DFT results

crystal & space group & method & result \\
\hline
PbSb$_2$P$_6$O$_{22}$ & R$\bar{3}$ & HSE06 & theoretical energy band gap 2.15 eV \\
Al$_2$La$_9$BaN$_8$ & P4mm & PBEsol & lowest principal resistivity ρ$_{min}$ at 300 K (phonon scattering only) 73.67 μΩ cm; electrical resistivity anisotropy ratio (max/min) 2.93; phonon-limited electrical resistivity at 77 K from the Ziman formula 13.61 μΩ cm; phonon-limited temperature coefficient of resistivity α (300 K) 0.378 % per K; Drude transport lifetime τ$_{tr}$ at T = 300 K 8.0 fs; plasma frequency (PBEsol) 2.55 eV \\